First-principles data

compound & symmetry & method & remark & result \\
\hline
Sr2Ni2ZrS5 & C2/m & r²SCAN & - & B$_{0}$ 63 GPa \\
KCu$_{7}$CdO$_{2}$(SeO$_{3}$)$_{2}$Cl$_{9}$ & No. 12 & r²SCAN shifted to the HSE06 gap & - & refractive index at 589 nm for light polarized along b 2.01; refractive index at 589 nm in a direction 8° from the a axis 2.01; principal refractive index at 589 nm (axis nearly normal to the ab plane) 2.05 \\
HfCuBi & No. 51 & r²SCAN+rVV10 & elastically unstable & C$_{11}$ 142 GPa; C$_{12}$ 70.1 GPa; C$_{13}$ 15.9 GPa; C$_{22}$ 127 GPa; C$_{23}$ 14.8 GPa; C$_{33}$ 62.6 GPa \\
Na$_{3}$Ce$_{2}$HfS$_{6}$ & No. 12 & HSE & - & calculated bandgap energy 0.00 eV \\
KTl2AgF8 & Pmmm & r²SCAN & - & 3p orbital population per K atom (occupied states) 6.0; K 3p-band center vs. VBM (occupied states) -10.89 eV; 6s orbital population per Tl atom (occupied states) 0.7; Tl 6s-band center vs. VBM (occupied states) -6.49 eV; 6p orbital population per Tl atom (occupied states) 0.5; Tl 6p-band center vs. VBM (occupied states) -4.48 eV \\
Ac$_{3}$NpP$_{2}$N$_{8}$ & No. 164 & r²SCAN & - & Bader volume averaged over Ac sites 21.8 Å3; Bader volume averaged over Np sites 14.8 Å3; Bader volume averaged over P sites 3.7 Å3; Bader volume averaged over N sites 14.8 Å3 \\
Li3Ni2CoO6 & C2/m & r²SCAN+U & - & m*$_{DOS}$ (electrons) 7.4 m_0; effective density of states in the conduction band at room temperature 5.1e+20 per cm³; separation between the lowest conduction band and the next one of the same spin 0.00 eV; hole eff. mass 5.9 m_0; effective hole mass for density of states calculations 6.8 m_0; effective density of states for holes at room temperature 4.5e+20 per cm³ \\
Sr$_{2}$CrO$_{4}$ & No. 14 & r²SCAN+U & - & Bader volume averaged over Sr sites 16.8 Å3; Bader volume averaged over Cr sites 8.3 Å3; Bader volume averaged over O sites 15.7 Å3 \\
Ba$_{2}$PtZn$_{3}$Ge$_{4}$ & No. 115 & r²SCAN & - & interband part of Im ε(ω) at a photon energy of 3 eV 11; interband part of Im ε(ω) at a photon energy of 5 eV 7.6 \\
RaCaBr4 & P2/c & r²SCAN+rVV10 & - & 4p orbital population per Br atom (occupied states) 5.8; Br 4p-band center vs. VBM (occupied states) -1.16 eV \\
YScZn$_{2}$ & No. 225 & r²SCAN & - & interband part of Im ε(ω) at a photon energy of 0.5 eV 10; interband part of Im ε(ω) at a photon energy of 0.75 eV 4.4; interband part of Im ε(ω) at a photon energy of 1 eV 11; interband part of Im ε(ω) at a photon energy of 1.25 eV 18; interband part of Im ε(ω) at a photon energy of 1.5 eV 19; interband part of Im ε(ω) at a photon energy of 2 eV 16 \\
TaMoSi & No. 189 & r²SCAN & - & reflectivity for light of wavelength 450 nm 55 %; reflectivity for light of wavelength 550 nm 59 %; reflectivity for light of wavelength 633 nm 55 %; reflectivity for light of wavelength 650 nm 55 % \\